{"compound": "trigonal HgTe", "space_group": "#154", "method": "DFT-HSE06", "calculated bandgap energy [eV]": 0.96, "experiment": "HgTe (phase not stated): band gap 0.0 eV (zero-gap material)"}
{"compound": "tetragonal PdSiTe₂", "space_group": "#122", "method": "DFT-HSE06", "calculated bandgap energy [eV]": 0.00}
{"compound": "CaNb2O6", "space_group": "Pbcn", "method": "DFT-HSE06", "calculated bandgap energy [eV]": 5.34}
{"compound": "KNaB2Te2O10", "space_group": "C2", "method": "DD-r2SCANH with spin-orbit coupling", "calculated bandgap energy [eV]": 4.73}
{"compound": "AgCu2AsS4", "space_group": "I-4", "method": "an optimally tuned hybrid with spin-orbit coupling", "calculated bandgap energy [eV]": 1.19}
{"compound": "La2ZnO4", "space_group": "P42/ncm", "method": "DFT-r2SCAN", "calculated bandgap energy [eV]": 1.97}
{"compound": "trigonal Ta₄Ti₁₃O₄N₁₅", "space_group": "#164", "method": "DFT-r2SCAN", "calculated bandgap energy [eV]": 0.00}
{"compound": "Sr2ZrSnO6", "space_group": "P21/c", "method": "DFT-HSE06", "calculated bandgap energy [eV]": 5.93}
{"compound": "orthorhombic Au₂Sr₂O₇", "space_group": "#74", "method": "DFT-HSE06", "calculated bandgap energy [eV]": 0.82}
{"compound": "rhombohedral MoPb₁₂NaS₁₄", "space_group": "#148", "method": "DFT-HSE06", "calculated bandgap energy [eV]": 1.00}
{"compound": "monoclinic Cd₄NO₃F₇", "space_group": "#8", "method": "HSE06+D3", "calculated bandgap energy [eV]": 4.33}
{"compound": "rhombohedral Na₂CsP₁₁", "space_group": "#155", "method": "DFT-HSE06", "calculated bandgap energy [eV]": 2.64}
{"compound": "Bi2O3", "space_group": "Ia-3", "method": "DFT-HSE06", "calculated bandgap energy [eV]": 2.71, "experiment": "Bi2O3 (tetragonal): band gap 2.78 eV"}
{"compound": "MnSbS2Br", "space_group": "C2/m", "method": "r2SCAN+U+rVV10", "calculated bandgap energy [eV]": 1.79}
{"compound": "monoclinic MoNb₂TiO₁₀", "space_group": "#4", "method": "DFT-HSE06", "calculated bandgap energy [eV]": 2.71}
{"compound": "In7As5Te3", "space_group": "P3m1", "method": "DFT-HSE06", "calculated bandgap energy [eV]": 0.91}
{"compound": "tetragonal ScGeSb", "space_group": "#129", "method": "DFT-r2SCAN", "calculated bandgap energy [eV]": 0.00}
{"compound": "trigonal Ti₄Sb₂Se₃S₈", "space_group": "#143", "method": "DFT-HSE06", "calculated bandgap energy [eV]": 0.00}
{"compound": "monoclinic GaBe₂Hg₂CuTe₆", "space_group": "#5", "method": "DFT-HSE06", "calculated bandgap energy [eV]": 1.48}
{"compound": "monoclinic Zn₂CdMg₂S₅", "space_group": "#4", "method": "DFT-HSE06", "calculated bandgap energy [eV]": 3.56}
{"compound": "monoclinic Sr₂₄As₂₈Te₂₇", "space_group": "#6", "method": "DFT-HSE06", "calculated bandgap energy [eV]": 0.85}
{"compound": "trigonal Au₁₂Ti₂₈Si₂C₂₁", "space_group": "#147", "method": "DFT-r2SCAN", "calculated bandgap energy [eV]": 0.00}
{"compound": "HfNb4C3NH", "space_group": "Cm", "method": "DFT-r2SCAN", "calculated bandgap energy [eV]": 0.00}
{"compound": "rhombohedral NbNaO₃", "space_group": "#161", "method": "HSE06+D3", "calculated bandgap energy [eV]": 4.37, "experiment": "NbNaO3 (Pbcm): band gap 3.4 eV (approximate typical value)"}
{"compound": "monoclinic PtSi₁₅O₃₂", "space_group": "#5", "method": "r2SCAN0", "calculated bandgap energy [eV]": 6.32}
{"compound": "trigonal Mg₁₀C₉N₁₈Br₂", "space_group": "#164", "method": "r2SCAN+rVV10", "calculated bandgap energy [eV]": 2.68}
{"compound": "tetragonal ZrHf₃Si₄O₁₆", "space_group": "#115", "method": "GW (G0W0@r2SCAN)", "calculated bandgap energy [eV]": 7.53}
{"compound": "orthorhombic CuPO₃", "space_group": "#62", "method": "DFT-HSE06", "calculated bandgap energy [eV]": 3.82}
{"compound": "hexagonal Rh₆ScSiAs₃", "space_group": "#187", "method": "DFT-r2SCAN", "calculated bandgap energy [eV]": 0.00}
{"compound": "Ti2WMoC4", "space_group": "P63mc", "method": "DFT-r2SCAN", "calculated bandgap energy [eV]": 0.00}
{"compound": "TiNiCu2", "space_group": "Pmmn", "method": "DFT-r2SCAN", "calculated bandgap energy [eV]": 0.00}
{"compound": "Ba2AlPaO6", "space_group": "Fm-3m", "method": "DFT-HSE06", "calculated bandgap energy [eV]": 5.13}